Simulation summary

When electrons in WS2 (P-6m2) is calculated with r²SCAN with spin–orbit coupling (remark: The undoped crystal's own electrons and holes change the coefficient by 10 μV/K or more up to 10¹⁸ per cm³ at 900 K, and the second set's often at heavier doping and lower temperature too. Those values hang on the gap, and on giving electrons and holes the same relaxation time. r2SCAN usually makes a gap too narrow. HSE06 gives these bands a gap of 1.59 eV), the maximum S²σ/τ at 300 K is 22 ×10¹⁰ W/(m K² s), the maximum S²σ/τ at 600 K is 63 ×10¹⁰ W/(m K² s) and the maximum S²σ/τ at 900 K is 97 ×10¹⁰ W/(m K² s).
When electrons in CaBaSi (Pnma, #62) is calculated with HSE06 with spin–orbit coupling, the maximum S²σ/τ at 300 K for abs(S) ≥ 100 μV/K is 2.7 ×10¹⁰ W/(m K² s) and the maximum S²σ/τ at 900 K for abs(S) ≥ 100 μV/K is 18 ×10¹⁰ W/(m K² s).